{"compound": "SiO2(101) (α-cristobalite, single SiOH: 4.9 nm⁻²)", "system": "Si atom (in CH5O3Si; bonded to H, O and C, and to O of the surface) of the adsorbed product of the step O-SiH2Me* + O3 → O-SiHMe(OOOH)* (earlier: SiH3Me binds at O-H and loses H as H2), adsorbed at a surface density of 0.61 × 10¹⁴ per cm²", "method": "PBEsol ΔSCF on r2SCAN+rVV10 geometries", "remark": "not checked against measurements; the product may have lower forms", "core-level Si 2p3/2 binding-energy shift (relative to Si bonded to 3 H and C in gaseous SiH3Me) [eV]": 0.65}
{"compound": "HfO2(001) (monoclinic, clean surface)", "system": "Si atom (in C4H13N2Si; bonded to H and 2 N, and to O of the surface) of reacted SiH(NMe2)3 (split into C4H13N2Si (on Hf and O) and C2H6N (on Hf)), adsorbed at a surface density of 0.95 × 10¹⁴ per cm²", "method": "HSE06 ΔSCF on r2SCAN+rVV10 geometries", "remark": "not checked against measurements; the surface is metastable, as it has a lower form; other products may be lower", "core-level Si 2p3/2 binding-energy shift relative to Si bonded to H and 3 N in gaseous SiH(NMe2)3 [eV]": 0.58}
{"compound": "(OH + H)/Si0.5Ge0.5(100) (Si–OH and Ge–H on each dimer, alternate sides of the row)", "system": "Si atom (in SiH3; bonded to 3 H, and to O of the surface) of the adsorbed product of the step O-H* + SiH3(NiPr2) → O-SiH3* + HNiPr2, adsorbed at a surface density of 0.82 × 10¹⁴ per cm²", "method": "r2SCAN ΔSCF on r2SCAN+rVV10 geometries", "remark": "not checked against measurements; one random arrangement of the alloy; the product may have lower forms", "shift in Si 2p3/2 binding energy from that of Si bonded to 3 H and N in SiH3(NiPr2) vapor [eV]": -0.45, "initial-state part of the Si 2p3/2 binding-energy shift relative to Si bonded to 3 H and N in gas-phase SiH3(NiPr2) [eV]": 0.77, "Si 2p3/2 core-level shift, final-state (screening) term, referenced to Si bound to 3 H and N in gaseous SiH3(NiPr2) [eV]": -1.22}
{"compound": "O-covered Ir(111) (0.25 ML, fcc sites, 2×2)", "system": "Si atom (bonded to 3 H and N) of intact adsorbed SiH3(NMe2), adsorbed at a surface density of 0.98 × 10¹⁴ per cm²", "method": "r2SCAN ΔSCF on r2SCAN+rVV10 geometries", "remark": "not checked against measurements; at best metastable, as a reacted form is lower", "core-level Si 2p3/2 binding-energy shift (relative to Si bonded to 3 H and N in gaseous SiH3(NMe2), after adding the adsorbate-free surface's work function) [eV]": -0.39, "initial-state part of the Si 2p3/2 shift (relative to Si bonded to 3 H and N in gaseous SiH3(NMe2), after adding the adsorbate-free surface's work function) [eV]": 1.73, "final-state (screening) part of the Si 2p3/2 shift (relative to Si bonded to 3 H and N in gaseous SiH3(NMe2), after adding the adsorbate-free surface's work function) [eV]": -2.12}
{"compound": "clean rutile TiO2(110) surface", "system": "Si atom (in Cl3Si; bonded to 3 Cl, and to O of the surface) of the adsorbed product of the step Si2Cl6 → SiCl3* + SiCl3* (SiCl3 = trichlorosilyl), adsorbed at a surface density of 0.87 × 10¹⁴ per cm²", "method": "PBEsol ΔSCF on r2SCAN+rVV10 geometries", "remark": "not checked against measurements; the product may have lower forms", "chemical shift ΔEb of the silicon 2p3/2 binding energy relative to silicon bonded to 3 chlorine atoms and to silicon in Si2Cl6 vapour [eV]": -0.51}
{"compound": "clean (010) face of orthorhombic NiSi (Pnma, shortest axis b)", "system": "Si atom (bonded to 4 I, and to Si of the surface) of intact adsorbed SiI4, adsorbed at a surface density of 0.89 × 10¹⁴ per cm²", "method": "r2SCAN ΔSCF on r2SCAN+rVV10 geometries", "remark": "not checked against measurements; the thin slab distorts; the surface is metastable, as it has a lower form; partly dissociated, with a bond stretched by over 18%; at best metastable, as a reacted form is lower", "EB(Si 2p3/2) + Φ(adsorbate-free surface) − EB(Si 2p3/2 of Si bonded to 4 I in gas-phase SiI4) [eV]": -3.30, "Si 2p3/2 binding-energy shift excluding final-state relaxation, with the pre-adsorption surface work function added (reference: Si bonded to 4 I in gas-phase SiI4) [eV]": -0.54, "final-state (FS) term of the Si 2p3/2 CLS (ref. Si bound to 4 I in SiI4 gas, adsorbate-free surface WF added) [eV]": -2.76}
{"compound": "F-covered Si(100)-p(2×1) with all dimers doubly occupied (one F per dimer Si)", "system": "Si atom (in SiH2; bonded to 2 H, and to F and Si of the surface) of reacted Si2H6 (split into H4Si (with no bond to the surface) and FH2Si (with F from the slab, on Si)), adsorbed at a surface density of 0.85 × 10¹⁴ per cm²", "method": "PBEsol ΔSCF on r2SCAN+rVV10 geometries", "remark": "not checked against measurements; other products may be lower", "chemical shift ΔEb of the silicon 2p3/2 binding energy relative to silicon bonded to 3 hydrogen atoms and to silicon in Si2H6 vapour [eV]": 0.42}
{"compound": "clean Ti(0001) surface", "system": "Si atom (in C3H7Si; bonded to 3 C, and to 4 Ti of the surface) of reacted SiMe3Cl (split into C3H7Si (on Ti), 2 × H (on Ti) and Cl (on Ti)), adsorbed at a surface density of 0.84 × 10¹⁴ per cm²", "method": "r2SCAN ΔSCF on r2SCAN+rVV10 geometries", "remark": "not checked against measurements; other products may be lower", "Si 2p3/2 core-level shift relative to Si bonded to 3 C and Cl in gas-phase SiMe3Cl (adsorbate-free surface's work function added) [eV]": -2.37, "initial-state part of the Si 2p3/2 shift (relative to Si bonded to 3 C and Cl in gaseous SiMe3Cl, after adding the adsorbate-free surface's work function) [eV]": 0.61, "final-state (screening) part of the Si 2p3/2 shift (relative to Si bonded to 3 C and Cl in gaseous SiMe3Cl, after adding the adsorbate-free surface's work function) [eV]": -2.98}
{"compound": "bare β-Si3N4(0001)", "system": "Si atom (in C5H16NSi2; bonded to N and 3 C) of reacted SiMe3(NHSiMe3) (split into C5H16NSi2 (on N and Si) and CH3 (on Si)), coverage 0.67 per nm²", "method": "PBEsol ΔSCF on r2SCAN+rVV10 geometries", "remark": "not checked against measurements; the surface is metastable, as it has a lower form; other products may be lower", "Si 2p3/2 core-level shift relative to Si bonded to N and 3 C in gas-phase SiMe3(NHSiMe3) [eV]": 1.13}
{"compound": "AlN(10-10) fully covered with Al-NH2 and N-H groups (one NH2 per top Al, one H per top N)", "system": "Si atom (in C4H13N2Si; bonded to H and 2 N, and to N of the surface) of the adsorbed product of the step N-H* + SiH(NMe2)3 → N-SiH(NMe2)2* + HNMe2, adsorbed at a surface density of 1.08 × 10¹⁴ per cm²", "method": "PBEsol ΔSCF on r2SCAN+rVV10 geometries", "remark": "not checked against measurements; the product may have lower forms", "core-level Si 2p3/2 binding-energy shift relative to Si bonded to H and 3 N in gaseous SiH(NMe2)3 [eV]": -1.18}
{"compound": "Ru(0001) with 1 ML of H in fcc sites", "system": "Si atom (bonded to 3 O and C) of intact adsorbed (3-aminopropyl)triethoxysilane, adsorbed at a surface density of 0.63 × 10¹⁴ per cm²", "method": "PBEsol ΔSCF on r2SCAN+rVV10 geometries", "remark": "not checked against measurements; at best metastable, as a reacted form is lower; the hole is probably overscreened in this small cell", "core-level Si 2p3/2 binding-energy shift (relative to Si bonded to 3 O and C in gaseous APTES, after adding the adsorbate-free surface's work function) [eV]": 0.07}